DFT results

crystal  space group  case  functional  remark  result
C49 hafnium disilicide  -  -  BLYP  -  N(E) within ~0.2 eV of E_F 0.225 states/eV per atom
Sn2GeSi  Cm  (010) surface, 11.0 Å film  DFT-PBEsol  doubtful  N(E) within ~0.2 eV of E_F 0.354 states/eV per atom
AuCoAs2  P-3m1  (11-20) surface, 7.7 Å film  DFT-PBE  -  N(E) within ~0.2 eV of E_F 0.653 states/eV per atom
MnP-type platinum monogermanide  -  (001) slab, 6.1 Å thick film  DFT (LDA)  -  N(E) within ~0.2 eV of E_F 0.435 states/eV per atom
CuZnO2  Pmma  (110) surface, 3.9 Å film  DFT-PBEsol  -  N(E) within ~0.2 eV of E_F 1.176 states/eV per atom
intermetallic NaYAgIn  P4mm  (110) slab, 10.3 Å thick film  DFT-PBE  -  N(E) within ~0.2 eV of E_F 0.637 states/eV per atom
intermetallic MgCu₃  R3̄m  (112̄0) slab, 4.1 Å thick film  revPBE  -  N(E) within ~0.2 eV of E_F 0.315 states/eV per atom
intermetallic ReRu  R3̄m  (101̄0) slab, 4.7 Å thick film  vdW-DF-C09  -  N(E) within ~0.2 eV of E_F 0.860 states/eV per atom
tin arsenide Sn₄As₃  R3̄m  (101̄1) slab, 3.5 Å thick film  DFT-PBEsol  doubtful  N(E) within ~0.2 eV of E_F 0.371 states/eV per atom
intermetallic AgNiIn  I4mm  (100) slab, 9.4 Å thick film  DFT-PBEsol  -  N(E) within ~0.2 eV of E_F 0.561 states/eV per atom
LiAuSn  -  (10-10) film, about 8 Å thick, with Sb for the outermost Sn  DFT-PBEsol  -  N(E) within ~0.2 eV of E_F 0.263 states/eV per atom
bcc niobium  -  (111) slab, 6.6 Å thick film  rev-vdW-DF2  -  N(E) within ~0.2 eV of E_F 0.942 states/eV per atom
Co  Fm-3m  (110) surface, 7.5 Å film  DFT (LDA)  -  N(E) within ~0.2 eV of E_F 1.161 states/eV per atom; degree of spin polarisation around E_F -74.15 %; maximum local spin moment 1.831 μ_B
TaSiAs  P4/nmm  (100) slab, 3.5 Å thick film  DFT-PBEsol  -  N(E) within ~0.2 eV of E_F 0.532 states/eV per atom
intermetallic LuYOsAg  F4̄3m  -  DFT-PBEsol  -  N(E) within ~0.2 eV of E_F 0.510 states/eV per atom; Fermi velocity averaged over the Fermi surface 6.071 10⁵ m/s; G_VRH 45.55 GPa; isotropic Young's modulus in the Voigt–Reuss–Hill (VRH) scheme 121.0 GPa; elastic stiffness coefficient c11 164.2 GPa; elastic stiffness coefficient c12 93.29 GPa
theta-Al2Cu  I4/mcm  (101) surface, 9.4 Å film  r2SCAN+D3(BJ)  -  N(E) within ~0.2 eV of E_F 0.342 states/eV per atom
intermetallic MgHg₂  I4/mmm  (101) slab, 10.5 Å thick film  MS2  doubtful  N(E) within ~0.2 eV of E_F 0.342 states/eV per atom
BaSrGa3Al  P3m1  -  DFT (LDA)  -  N(E) within ~0.2 eV of E_F 0.534 states/eV per atom
TiGePTe₂  R3m  2D form, 2L  r2SCAN+D3(BJ)-ATM  -  N(E) within ~0.2 eV of E_F 0.386 states/eV per atom
intermetallic Pt₃Hg  Pm3̄m  -  r2SCAN+rVV10  -  N(E) within ~0.2 eV of E_F 0.958 states/eV per atom; Fermi velocity averaged over the Fermi surface 4.000 10⁵ m/s
intermetallic AuCuSn₂  P3̄m1  (101̄0) slab, 7.3 Å thick film  DFT-PBEsol  doubtful  N(E) within ~0.2 eV of E_F 0.540 states/eV per atom
Li5Mg  P-62m  -  DFT-PBE  -  N(E) within ~0.2 eV of E_F 0.467 states/eV per atom
CuO  -  (101) film, about 8 Å thick, with S for the outermost O  PBE+U  -  N(E) within ~0.2 eV of E_F 0.280 states/eV per atom; degree of spin polarisation around E_F 4.17 %; maximum local spin moment 0.565 μ_B
BiVN₂F₂  Cmmm  (010) slab, 3.8 Å thick film  DFT-PBE  -  N(E) within ~0.2 eV of E_F 0.660 states/eV per atom; degree of spin polarisation around E_F 38.64 %; maximum local spin moment 0.746 μ_B
intermetallic RuPb₂  P4₂/mnm  (100) slab, 6.7 Å thick film  DFT-PBEsol  -  N(E) within ~0.2 eV of E_F 0.589 states/eV per atom
CSi2  P-3m1  (10-10) surface, 11.1 Å film  DFT-PBEsol  -  N(E) within ~0.2 eV of E_F 0.218 states/eV per atom
Mn2CuAl  Pmmm  (110) surface, 8.6 Å film  WC  -  N(E) within ~0.2 eV of E_F 0.767 states/eV per atom; degree of spin polarisation around E_F -36.96 %; maximum local spin moment 3.126 μ_B
Ba2N  R-3m  -  DFT-PBE  -  N(E) within ~0.2 eV of E_F 0.644 states/eV per atom; Fermi velocity averaged over the Fermi surface 2.772 10⁵ m/s
rock-salt TaC  Fm-3m  (001) surface, 17.9 Å film  RPBE  -  N(E) within ~0.2 eV of E_F 0.335 states/eV per atom
titanium platinum silicide TiPtSi₂  Pmn2₁  -  DFT-PBE  -  N(E) within ~0.2 eV of E_F 0.353 states/eV per atom
MnBi  P63/mmc  (11-20) surface, 6.3 Å film  MS2  -  N(E) within ~0.2 eV of E_F 0.476 states/eV per atom; degree of spin polarisation around E_F -11.81 %; maximum local spin moment 3.803 μ_B
intermetallic AuSn₄  Ccce  -  DFT (LDA)  -  N(E) within ~0.2 eV of E_F 0.412 states/eV per atom